{"compound": "Pd3IrPt2Ge3", "space_group": "Pm", "system": "(010) in-plane biaxial strain of +3%, no out-of-plane cell relaxation", "method": "r²SCAN", "density of states within about 0.2 eV of the Fermi level [states/eV per atom]": 0.310, "mean in-plane stress, positive in tension [GPa]": 10.45}
{"compound": "ordered Rb3P0.5As0.5", "space_group": "P-6m2", "method": "PBE+D3(BJ)", "remark": "doubtful", "density of states within about 0.2 eV of the Fermi level [states/eV per atom]": 0.077}
{"compound": "PdAu", "space_group": "R-3m", "method": "GGA-PBEsol", "remark": "doubtful", "density of states within about 0.2 eV of the Fermi level [states/eV per atom]": 0.656}
{"compound": "ordered Hf0.6Ti0.4N", "space_group": "R-3m", "system": "+1% [0001] uniaxial strain", "method": "rev-vdW-DF2", "density of states within about 0.2 eV of the Fermi level [states/eV per atom]": 0.360}
{"compound": "Lu2WTe6", "space_group": "R-3", "system": "at 1.5 GPa", "method": "GGA-PBE", "density of states within about 0.2 eV of the Fermi level [states/eV per atom]": 0.601}
{"compound": "Ga2AsSb", "space_group": "R3m", "system": "on the lattice of In2AsSb", "method": "GGA-PBE", "remark": "doubtful", "density of states within about 0.2 eV of the Fermi level [states/eV per atom]": 0.083}
{"compound": "Ta2GaC MAX phase", "system": "+1% [0001] uniaxial strain", "method": "GGA-PBE", "density of states within about 0.2 eV of the Fermi level [states/eV per atom]": 0.390, "energy relative to the unstrained cell [meV/atom]": 0.776, "uniaxial stress, positive in tension [GPa]": 2.026}
{"compound": "rock-salt LaAs", "method": "LDA", "remark": "doubtful", "density of states within about 0.2 eV of the Fermi level [states/eV per atom]": 0.098}
{"compound": "rock-salt TiN", "space_group": "Fm-3m", "system": "+3% uniaxial strain along [001]", "method": "revPBE", "density of states within about 0.2 eV of the Fermi level [states/eV per atom]": 0.419, "mean Fermi velocity [10⁵ m/s]": 7.059}
{"compound": "Sr2RuSnO6", "space_group": "I4/m", "system": "-1.2% [100] uniaxial strain", "method": "vdW-DF-C09", "remark": "not the ground state", "density of states within about 0.2 eV of the Fermi level [states/eV per atom]": 0.469, "spin polarisation near the Fermi level [%]": -99.09, "largest spin moment on one atom [μB]": 1.346}
{"compound": "PbGeSe2", "space_group": "P-6m2", "method": "LDA", "density of states within about 0.2 eV of the Fermi level [states/eV per atom]": 0.129}
{"compound": "MnMoGe2", "space_group": "P2_1", "system": "(001) biaxial strain, ε = +2%", "method": "LDA", "density of states within about 0.2 eV of the Fermi level [states/eV per atom]": 0.689, "spin polarisation near the Fermi level [%]": 1.88, "largest spin moment on one atom [μB]": 2.375}
{"compound": "Ba3CaSb2O", "space_group": "P4/mmm", "method": "r²SCAN", "remark": "doubtful", "density of states within about 0.2 eV of the Fermi level [states/eV per atom]": 0.086}
{"compound": "VPtS4", "space_group": "P2/m", "method": "LDA", "density of states within about 0.2 eV of the Fermi level [states/eV per atom]": 0.440, "spin polarisation near the Fermi level [%]": 72.02, "largest spin moment on one atom [μB]": 1.008}
{"compound": "PbAl2SnO6", "space_group": "R32", "method": "GGA-PBE", "remark": "doubtful", "density of states within about 0.2 eV of the Fermi level [states/eV per atom]": 0.080}
{"compound": "Ba2ZrTe4", "space_group": "I4/mmm", "system": "(001) biaxial strain, ε = -0.8%", "method": "GGA-PBE", "remark": "doubtful", "density of states within about 0.2 eV of the Fermi level [states/eV per atom]": 0.109}